DFT results

compound  symmetry  method  minimum spin-conserving direct band gap (HSE06+G0W0) [eV]  exchange splitting of the conduction band minimum from G0W0 on top of HSE06 [eV]  G0W0 quasiparticle band gap with an HSE06 starting point [eV]  VBM exchange splitting ΔEex (G₀W₀/HSE06) [eV]
C2CuMnO6  P21/c, #14  G0W0 from HSE06  4.68  0.00  4.65  0.00
CuO4Y2  Cmce, #64  G0W0 from HSE06  4.23  0.00  3.64  0.00